r2SCAN shifted to the HSE06 gap run on Na2BaOS (space group Cmcm) finished: optical absorption edge at 1 μm⁻¹ (direct transitions only) = 3.74 eV, calculated offset of the absorption onset above the band gap = 0.10 eV, optical absorption edge at 10 μm⁻¹ (direct transitions only) = 4.69 eV, optical absorption coefficient for vertical transitions at a wavelength of 589 nm = 0.00 per μm, theoretical maximum power conversion efficiency of a 0.5 μm thick solar cell from direct absorption = 0.4 %
r2SCAN+rVV10 shifted to the HSE06 gap run on CsPbRhCl6 (space group P312) finished: optical absorption edge at 1 μm⁻¹ (direct transitions only) = 3.11 eV, calculated offset of the absorption onset above the band gap = 0.12 eV, optical absorption edge at 10 μm⁻¹ (direct transitions only) = 4.96 eV, optical absorption coefficient for vertical transitions at a wavelength of 589 nm = 0.00 per μm, theoretical maximum power conversion efficiency of a 0.5 μm thick solar cell from direct absorption = 2.2 %
r2SCAN shifted to the HSE06 gap run on SrB4Se7 (space group Pmn21, #31) finished: optical absorption edge at 1 μm⁻¹ (direct transitions only) = 3.40 eV, calculated offset of the absorption onset above the band gap = 0.24 eV, optical absorption edge at 10 μm⁻¹ (direct transitions only) = 3.73 eV, optical absorption coefficient for vertical transitions at a wavelength of 589 nm = 0.00 per μm, theoretical maximum power conversion efficiency of a 0.5 μm thick solar cell from direct absorption = 1.9 %
r2SCAN shifted to the HSE06 gap run on PbP6N12H4 (space group Fmm2) finished: optical absorption edge at 1 μm⁻¹ (direct transitions only) = 5.11 eV, calculated offset of the absorption onset above the band gap = 0.18 eV, optical absorption edge at 10 μm⁻¹ (direct transitions only) = 5.80 eV, optical absorption coefficient for vertical transitions at a wavelength of 589 nm = 0.00 per μm, theoretical maximum power conversion efficiency of a 0.5 μm thick solar cell from direct absorption = 0.0 %
r2SCAN shifted to the HSE06 gap run on AgGa(SeO4)2 (space group C2/m, #12) finished: optical absorption edge at 1 μm⁻¹ (direct transitions only) = 3.92 eV, calculated offset of the absorption onset above the band gap = 0.70 eV, optical absorption edge at 10 μm⁻¹ (direct transitions only) = 5.36 eV, optical absorption coefficient for vertical transitions at a wavelength of 589 nm = 0.00 per μm, theoretical maximum power conversion efficiency of a 0.5 μm thick solar cell from direct absorption = 0.4 %
r2SCAN+U shifted to the HSE06 gap run on CaMg14CoO16 (space group P4/mmm, #123) finished: optical absorption edge at 1 μm⁻¹ (direct transitions only) = 5.67 eV, calculated offset of the absorption onset above the band gap = 1.14 eV, optical absorption edge at 10 μm⁻¹ (direct transitions only) = 6.06 eV, optical absorption coefficient for vertical transitions at a wavelength of 589 nm = 0.00 per μm, theoretical maximum power conversion efficiency of a 0.5 μm thick solar cell from direct absorption = 0.0 %
r2SCAN shifted to the HSE06 gap run on K3BrF6 (space group P21/c) finished: optical absorption edge at 1 μm⁻¹ (direct transitions only) = 5.04 eV, calculated offset of the absorption onset above the band gap = 0.01 eV, optical absorption edge at 10 μm⁻¹ (direct transitions only) = 5.13 eV, optical absorption coefficient for vertical transitions at a wavelength of 589 nm = 0.00 per μm, theoretical maximum power conversion efficiency of a 0.5 μm thick solar cell from direct absorption = 0.0 %
r2SCAN+rVV10 shifted to the HSE06 gap run on K2AgSrCl5 (space group Cmc21, #36) finished: optical absorption edge at 1 μm⁻¹ (direct transitions only) = 4.65 eV, calculated offset of the absorption onset above the band gap = 0.10 eV, optical absorption edge at 10 μm⁻¹ (direct transitions only) = 6.80 eV, optical absorption coefficient for vertical transitions at a wavelength of 589 nm = 0.00 per μm, theoretical maximum power conversion efficiency of a 0.5 μm thick solar cell from direct absorption = 0.0 %
r2SCAN shifted to the HSE06 gap run on Y2W2O9 (space group Pbcn, #60) finished: optical absorption edge at 1 μm⁻¹ (direct transitions only) = 4.43 eV, calculated offset of the absorption onset above the band gap = 0.67 eV, optical absorption edge at 10 μm⁻¹ (direct transitions only) = 4.96 eV, optical absorption coefficient for vertical transitions at a wavelength of 589 nm = 0.00 per μm, theoretical maximum power conversion efficiency of a 0.5 μm thick solar cell from direct absorption = 0.0 %
r2SCAN+rVV10 shifted to the HSE06 gap run on CsInS2 (space group C2/c, #15) finished: optical absorption edge at 1 μm⁻¹ (direct transitions only) = 3.38 eV, calculated offset of the absorption onset above the band gap = 0.03 eV, optical absorption edge at 10 μm⁻¹ (direct transitions only) = 3.99 eV, optical absorption coefficient for vertical transitions at a wavelength of 589 nm = 0.00 per μm, theoretical maximum power conversion efficiency of a 0.5 μm thick solar cell from direct absorption = 1.7 %
r2SCAN+rVV10 shifted to the HSE06 gap run on C4H6ClN3O5 (space group Pca21, #29) finished: optical absorption edge at 1 μm⁻¹ (direct transitions only) = 4.75 eV, calculated offset of the absorption onset above the band gap = 0.00 eV, optical absorption edge at 10 μm⁻¹ (direct transitions only) = 4.79 eV, optical absorption coefficient for vertical transitions at a wavelength of 589 nm = 0.00 per μm, theoretical maximum power conversion efficiency of a 0.5 μm thick solar cell from direct absorption = 0.0 %
r2SCAN+rVV10 shifted to the HSE06 gap run on C6H3N3O2S (space group P21/c, #14) finished: optical absorption edge at 1 μm⁻¹ (direct transitions only) = 3.04 eV, calculated offset of the absorption onset above the band gap = 0.01 eV, optical absorption edge at 10 μm⁻¹ (direct transitions only) = 3.06 eV, optical absorption coefficient for vertical transitions at a wavelength of 589 nm = 0.00 per μm, theoretical maximum power conversion efficiency of a 0.5 μm thick solar cell from direct absorption = 4.1 %
r2SCAN+U shifted to the HSE06 gap run on Ge2V2O7 (space group C2/c) finished: optical absorption edge at 1 μm⁻¹ (direct transitions only) = 3.48 eV, calculated offset of the absorption onset above the band gap = 0.00 eV, optical absorption edge at 10 μm⁻¹ (direct transitions only) = 4.10 eV, optical absorption coefficient for vertical transitions at a wavelength of 589 nm = 0.00 per μm, theoretical maximum power conversion efficiency of a 0.5 μm thick solar cell from direct absorption = 1.2 %
r2SCAN+U shifted to the HSE06 gap run on Li4NiMn3(PO4)4 (space group Pm, #6) finished: optical absorption edge at 1 μm⁻¹ (direct transitions only) = 4.35 eV, calculated offset of the absorption onset above the band gap = 0.17 eV, optical absorption edge at 10 μm⁻¹ (direct transitions only) = 7.62 eV, optical absorption coefficient for vertical transitions at a wavelength of 589 nm = 0.00 per μm, theoretical maximum power conversion efficiency of a 0.5 μm thick solar cell from direct absorption = 0.0 %
r2SCAN+rVV10 shifted to the HSE06 gap run on C24H10F10Hg (space group P-1, #2) finished: optical absorption edge at 1 μm⁻¹ (direct transitions only) = 4.22 eV, calculated offset of the absorption onset above the band gap = 0.04 eV, optical absorption edge at 10 μm⁻¹ (direct transitions only) = 4.22 eV, optical absorption coefficient for vertical transitions at a wavelength of 589 nm = 0.00 per μm, theoretical maximum power conversion efficiency of a 0.5 μm thick solar cell from direct absorption = 0.0 %
r2SCAN shifted to the HSE06 gap run on TlP4N7 (space group Pmn21, #31) finished: optical absorption edge at 1 μm⁻¹ (direct transitions only) = 4.85 eV, calculated offset of the absorption onset above the band gap = 0.17 eV, optical absorption edge at 10 μm⁻¹ (direct transitions only) = 5.28 eV, optical absorption coefficient for vertical transitions at a wavelength of 589 nm = 0.00 per μm, theoretical maximum power conversion efficiency of a 0.5 μm thick solar cell from direct absorption = 0.0 %